Computed values

Sc2NiPtC (#123) was studied in r2SCAN meta-GGA, where its average partial charge on scandium by Bader partitioning equals 1.71 e, its average partial charge on nickel by Bader partitioning equals 0.00 e, its average partial charge on platinum by Bader partitioning equals -1.76 e and its average partial charge on carbon by Bader partitioning equals -1.65 e.
Within r2SCAN meta-GGA, LaPtPO (#129) is found to have a volume-normalized absorption cross section of a small nanosphere in water (400–700 nm) of 10 μm²/μm³ and a volume-normalized absorption cross section of a small nanosphere in water (700–1350 nm) of 17 μm²/μm³.
CsNaGa2Cl8 (R-3) was studied in r²SCAN+rVV10, where its average partial charge on cesium by Bader partitioning equals 0.89 e, its average partial charge on sodium by Bader partitioning equals 0.89 e, its average partial charge on gallium by Bader partitioning equals 1.65 e and its average partial charge on chlorine by Bader partitioning equals -0.64 e.
Within r2SCAN meta-GGA, TmNi4As2 (#136) is found to have a number of electrons in occupied 5d states per Tm atom of 2.4, a number of electrons in occupied 3d states per Ni atom of 8.9, a barycentre of the filled part of the Ni 3d band referenced to the Fermi energy of -2.02 eV, a number of electrons in occupied 4s states per As atom of 1.5, a barycentre of the filled part of the As 4s band referenced to the Fermi energy of -12.61 eV and a number of electrons in occupied 4p states per As atom of 3.8.
NpNiSi3 (#107) was studied in r2SCAN meta-GGA, where its neptunium 6d density of states at the Fermi energy per eV per neptunium atom equals 0.24, its neptunium 5f density of states at the Fermi energy per eV per neptunium atom equals 0.56, its nickel 3d density of states at the Fermi energy per eV per nickel atom equals 0.14 and its silicon 3p density of states at the Fermi energy per eV per silicon atom equals 0.13.
Within r2SCAN meta-GGA, Sc4In3Sn (#51) is found to have an average QTAIM atomic volume of Sc of 14.1 Å3, an average QTAIM atomic volume of In of 30.1 Å3 and an average QTAIM atomic volume of Sn of 32.3 Å3.
Within r2SCAN meta-GGA, Mg5Sn2Ge2 (Cmce) is found to have a ΔHf of -0.2 eV atom⁻¹.
Within r²SCAN+rVV10, C4H8Cl2N8Zn (#2) is found to have an electron effective mass of 4.40 m0.
C15H10BrFO3S (#2) was studied in r²SCAN+rVV10, where its magnitude of CQ(Br) equals 556 MHz, its highest nuclear quadrupole resonance frequency of bromine equals 278 MHz, its main component Vzz of the EFG tensor at F equals 27.3 ×10²¹ V/m² and its EFG asymmetry parameter η at the F site equals 0.22.
Zr3NiAu2Zn3 (#189) was studied in r2SCAN meta-GGA, where its DOS(EF) (with SOC) equals 0.77 per eV per atom.
Within r²SCAN+U, MnInF3 (#40) is found to have a Mn–F nearest-neighbor distance of 1.99 Å and an In–F nearest-neighbor distance of 2.24 Å.
MnFeZn6 (#123) was studied in r2SCAN meta-GGA, where its bare conduction-electron plasma energy Ep equals 6.89 eV, its minimum Drude plasma frequency over polarization directions equals 6.78 eV, its lowest volume plasmon energy Ep equals 13.94 eV, its plasmonic quality factor −ε1/ε2 at 633 nm equals 0.11, its solar absorptance αs (opaque) equals 36 % and its luminous transmittance of a 10 nm thick film equals 29 %.